Calculated properties

crystal & system & functional & remark & top-interface n-type SBH change from its stoichiometric value [eV] \\
\hline
short-circuited Mo(110)/Hf$_{0.5}$Zr$_{0.5}$O$_{2}$(001)/Mo(110) capacitor with a polar Pca2_1 film & 8 cation planes thick, ordered alloy, bcc Mo strained to fit the film, abrupt single-domain model, polarization counted from cubic fluorite, with 1 O added for each outermost cation at its top interface, polarized away from the top interface & TASK on r²SCAN+rVV10 geometries & not checked against measurements & 0.42 \\
short-circuited Ru(0001)/Hf$_{0.5}$Zr$_{0.5}$O$_{2}$(111)/Ru(0001) capacitor with a polar Pca2_1 film & thickness: 6 cation planes, alloy: ordered, electrodes: hcp Ru strained to the film, model: abrupt single-domain, P reference: cubic fluorite, top interface: +1/4 O per outermost cation, P direction: bottom to top & TASK on r²SCAN+rVV10 geometries & not checked against measurements & -0.07 \\
short-circuited W(110)/Hf$_{0.5}$Zr$_{0.5}$O$_{2}$(001)/W(110) capacitor with a polar Pca2_1 film & 8 cation planes thick, ordered alloy, bcc W strained to fit the film, abrupt single-domain model, polarization counted from cubic fluorite, with Nb in place of all the outermost cations and 1/2 O added for each outermost cation at its top interface, polarized toward the top interface & RPBE on r²SCAN+rVV10 geometries & not checked against measurements & -0.33 \\